Compound  Space group  Case  Method  DOS near EF (about ±0.2 eV) [states/eV per atom]  Degree of spin polarisation around EF [%]  max. atomic spin moment ms [μB]
FeGa5Ru4  #123  (110) slab, 8.4 Å film  N12  0.930  -6.12  2.200